DFT results

When an As substitutional on Si (As(Si)) in α-quartz silicon dioxide (No. 154) is calculated with r²SCAN with HSE06 band edges (remark: a charge may not be stable; the host's gap may be too narrow; this method missed its lab check), the (+/0) defect level above the top of the valence band is 4.24 eV, the (+/0) defect level below the bottom of the conduction band is 3.56 eV, the (0/-) defect level above the top of the valence band is 4.39 eV and the (0/-) defect level below the bottom of the conduction band is 3.40 eV.
We ran harmonic transition-state theory on optB88-vdW//rev-vdW-DF2 on the elementary step cyclo[C(CHC)CHCCHCHCH]* → cyclo[C(CHC)CCCHCHCH]* + H* on the Ru(0001) surface (remark: the same calculation in rev-vdW-DF2 missed its lab check on barriers) and found that its decadic logarithm of the forward rate coefficient in s⁻¹ at 200 °C is 6.0, its decadic logarithm of the forward rate coefficient in s⁻¹ at 300 °C is 7.4, its decadic logarithm of the forward rate coefficient in s⁻¹ at 400 °C is 8.4 and its lg(k_rev/s⁻¹) at 300 °C, site-normalised, unit coverages is 7.0.